Simulation summary

We ran r2SCAN+U on Cs3FeMo2(SO4)6 in P-3 and found that its volume is 16 Å³/atom. When Ba7Zr8O24 in Pm-3m is calculated with r2SCAN, the volume is 15 Å³/atom. When Rb6Fe6SnSi17O48 in P1 is calculated with r2SCAN+U, the shear modulus is 23 GPa and the Young's modulus is 59 GPa. When F at an interstitial site in BeAl2O4 in Fd-3m is calculated with r2SCAN, against HSE06's band edges, the defect's donor level, below the conduction-band bottom is 5.80 eV, the defect's acceptor level, above the valence-band top is 2.83 eV and the defect's deepest level, from the nearer band edge is 2.83 eV. We ran r2SCAN on Be7HgPo6Te2 in C2 and found that its volume is 26 Å³/atom. As measured, NiSO4 (Cmcm) has a density of 4.01 g/cm³ (orthorhombic, 298 K). We ran r2SCAN on NiSO4 in Cmcm and found that its density is 4.03 g/cm³, its energy above competing phases is -97 meV/atom and its cohesive energy is 4.57 eV/atom. We ran r2SCAN on YInTe2 in R-3m and found that its bulk modulus is 32 GPa. We ran r2SCAN+rVV10 on a neutral vacant Te site in Sr3MgCdSb2Te2 in P3m1 and found that its change of the net moment by a vacancy is 0.00 μB. We ran r2SCAN on Fe3PtC in Pm-3m and found that its bulk modulus is 210 GPa. We ran r2SCAN+rVV10 on LiSrSc2Zn6(0001) surface in R3m and found that its surface energy is 0.4 J/m2. When the (10-12) surface of Ti3O in P6222 is calculated with r2SCAN, the work function is 3.4 eV. We ran PBEsol on YNiGe in Pnma and found that its volume is 17 Å³/atom.